Simulation summary

[PET-MAD-S 1.6 (machine-learned potential)] Sc4CdCu2Zn [R-3m]: atomic volume = 19 A^3/atom
[hybrid DFT (HSE06)] Fe3 Pd4 [C2/m]: atomic volume = 15 A^3/atom
[mBEEF] HfV2N [Cmmm], on the lattice of HfTi2N: density of electronic states g(E) within roughly 0.2 eV on either side of the Fermi level = 0.777 states/eV per atom, average electron speed at the Fermi level = 2.637 10⁵ m/s, spin polarization around the Fermi energy = 9.82 %, maximum local spin moment = 0.446 μB
[DFT (PBEsol)] Ag1 Cl3 K1 [R3̄c], +0.8% equibiaxial strain in (0001): density of electronic states g(E) within roughly 0.2 eV on either side of the Fermi level = 0.258 states/eV per atom, strain-induced change in total energy = 0.430 meV atom⁻¹, ⟨σ∥⟩ (tension positive) = 0.383 GPa
[HSE12s] Te1 V1 [Cmcm], -1% equibiaxial strain in (001): magnetic moment per atom = 0.0 μ_B/atom
[optB88-vdW] Al3 La2 Zn5 [P4̄m2] (remark: doubtful): density of electronic states g(E) within roughly 0.2 eV on either side of the Fermi level = 0.400 states/eV per atom
[MACE-MPA-0 (machine-learned potential)] Mo7 Ni1 [P2/m]: atomic volume = 15 A^3/atom
[hybrid DFT (HSE06)] Hf3Zr3VBi2 [P-62m]: atomic volume = 22 A^3/atom
[OFR2] Mg2 O8 Si2 Sn1 [C2/m], using the Mg₂SnGe₂O₈ cell parameters (remark: doubtful): hole effective mass (harmonic mean over directions) = 2.666 m0
[DFT (PBEsol)] O6 Sc1 Sr2 Ta1 [P4/mmm]: lowest zone-center optical phonon frequency (negative if imaginary) = -28.36 cm-1, mean electronic dielectric constant ε∞ = 4.872, static refractive index n(0) averaged over directions = 2.207
[hybrid DFT (HSE06)] AgCuZnSiSe4 [I-4]: computed energy gap = 1.5 eV
[DFT (LDA)] Ge2 Ir1 Pd1 Si2 [R3̄m]: density of electronic states g(E) within roughly 0.2 eV on either side of the Fermi level = 0.256 states/eV per atom
[PET-OMat-S (machine-learned potential)] Ta2NbB4 [Immm]: lowest zone-center optical phonon frequency (negative if imaginary) = 146.0 cm-1
[MACE-MPA-0 (machine-learned potential)] Ga1 Hf1 Ni1 Pd1 [F4̄3m], using the TiPdNiGa cell parameters: elastic constant C11 = 231.0 GPa, elastic constant C12 = 237.2 GPa, elastic constant C44 = 60.04 GPa
[revM06] Al1 B1 N1 P1 [C2/m], at a pressure of 10 GPa: computed energy gap = 3.4 eV
[hybrid DFT (HSE06)] CrMo3 [Fm-3m], at 5 GPa: atomic volume = 14 A^3/atom